Simulation summary

Q: What does DFT (PBEsol) give for cubic GaCoTi2 (F-43m, No. 216)?
A: The lowest ω_opt(Γ) (< 0 if imaginary) is 168.1 cm⁻¹.

Q: What does WC give for hexagonal GaPdMo (P-6m2, No. 187) (remark: doubtful: the cell isn't fully relaxed)?
A: The calculated bandgap is 0.0 eV.